Simulation summary

- Ni2LaSi in R-3m, rhombohedral: r2SCAN (remark: not checked against measurements) Ni-d fraction of the projected DOS at the Fermi energy 39 %, Si s contribution to the projected density of states at the Fermi level 1 %, Si p contribution to the projected density of states at the Fermi level 16 %
- CaNi2Si in P63/mmc: r2SCAN (remark: not checked against measurements) Si s contribution to the projected density of states at the Fermi level 1 %, Si p contribution to the projected density of states at the Fermi level 22 %, Si-d fraction of the projected DOS at the Fermi energy 1 %
- CuAu-type IrNb: r2SCAN (remark: not checked against measurements; the lattice has imaginary phonons at 295 K in one or more functionals) Nb s contribution to the projected density of states at the Fermi level 5 %, Nb p contribution to the projected density of states at the Fermi level 2 %, Nb-d fraction of the projected DOS at the Fermi energy 60 %, Ir s contribution to the projected density of states at the Fermi level 2 %, Ir p contribution to the projected density of states at the Fermi level 4 %, Ir-d fraction of the projected DOS at the Fermi energy 27 %
- Ru2B3 in P63/mmc, hexagonal: r2SCAN (remark: not checked against measurements) Ru s contribution to the projected density of states at the Fermi level 1 %, Ru p contribution to the projected density of states at the Fermi level 1 %, Ru-d fraction of the projected DOS at the Fermi energy 85 %, B s contribution to the projected density of states at the Fermi level 1 %, B p contribution to the projected density of states at the Fermi level 13 %